Computed values

1. RuGeO4 [No. 65], on the lattice of RuWO4: DFT (r2SCAN) mean distance to the nearest neighbour 1.943 Å, mean distance from the Ge site to its 6 nearest neighbours 1.928 Å
2. Al7NP3As3 [No. 160], on the lattice of Ga7NP3As3: DFT (r2SCAN) mean distance to the nearest neighbour 2.294 Å, mean distance from the Al site to its first shell of neighbours 2.348 Å
3. hexagonal close-packed nickel, +2.25% shear strain between [0001] and [1-100]: DFT (r2SCAN) mean distance to the nearest neighbour 2.446 Å, shortest distance from Ni to its first shell of neighbours 2.446 Å, longest distance from Ni to its first shell of neighbours 2.507 Å
4. Cs2KRhCl6 [No. 225], on the lattice of Cs2AgRhCl6: DFT (r2SCAN) mean distance to the nearest neighbour 2.617 Å, mean distance from the K site to its 6 nearest neighbours 2.779 Å
5. Ti3Si [Pm-3n], on the lattice of V3Si: DFT (PBEsol) mean distance to the nearest neighbour 2.401 Å, mean distance from the Ti site to its 14 nearest neighbours 2.710 Å
6. FePt3 [No. 166], on the lattice of MoPt3: DFT (r2SCAN) mean distance to the nearest neighbour 2.685 Å, mean distance from the Fe site to its 12 nearest neighbours 2.715 Å
7. Ta4N5 [No. 87], -3% biaxial strain in the (100) plane, other dimensions held: DFT (r2SCAN) mean distance to the nearest neighbour 2.058 Å, shortest distance from Ta to its first shell of neighbours 2.030 Å, longest distance from Ta to its first shell of neighbours 2.204 Å
8. Ag5Te2Cl [No. 12], on the lattice of Ag5Se2Cl: hybrid DFT (HSE06) mean distance to the nearest neighbour 2.717 Å, mean distance from the Te site to its 5 nearest neighbours 2.737 Å
9. Na2ZnBr2I2 [No. 1], on the lattice of Ag2ZnBr2I2: DFT (PBEsol) mean distance to the nearest neighbour 2.556 Å, mean distance from the Na site to its 4 nearest neighbours 2.910 Å
10. Pb4Cd2O4BrCl3 [No. 1], +1.5% biaxial strain in the (010) plane, other dimensions held: r2SCAN+rVV10 mean distance to the nearest neighbour 2.378 Å, shortest distance from O to its first shell of neighbours 2.171 Å, longest distance from O to its first shell of neighbours 2.360 Å
11. Pd3Si [No. 221], on the lattice of Ni3Si: DFT (r2SCAN) mean distance to the nearest neighbour 2.450 Å, mean distance from the Pd site to its 12 nearest neighbours 2.450 Å
12. BeMn3Te4 [No. 115], +2.25% uniaxial strain along [110], other dimensions held: DFT (r2SCAN) mean distance to the nearest neighbour 2.664 Å, shortest distance from Mn to its first shell of neighbours 2.731 Å, longest distance from Mn to its first shell of neighbours 2.747 Å